Calculated properties

According to r²SCAN+rVV10, the reaction P (adatom) + Sb (top layer) → P (top layer) + Sb (adatom) (incorporation of an adatom) on clean GaSb (110) facet (cell cross-section 1.58 nm² parallel to the surface) has a bond length averaged over the P adatom's bonds to the host lattice of 2.42 Å.